HSE06 gives BaGa6 in P4/mmm an average volume per atom of 22.4 Å^3/atom.